Calculated properties

Mo2Zn3O9 in No. 11 / HSE06 / energy of formation: -1.8 eV per atom
Pt2NiV in No. 139 / r2SCAN / energy of formation: -0.5 eV per atom
GaCo2Ge in No. 4 / r2SCAN / energy of formation: -0.1 eV per atom
PdNi15Mg8O24 in No. 35 / r2SCAN+U / energy of formation: -1.8 eV per atom
RuRbF4 in No. 38 / r2SCAN / energy of formation: -2.3 eV per atom
W6VFeSe16 in No. 38 / r2SCAN / energy of formation: -0.6 eV per atom
Hf8SrC2N8 in No. 63 / r2SCAN / energy of formation: -1.7 eV per atom
Al7In5N7 in No. 156 / r2SCAN / energy of formation: -1.2 eV per atom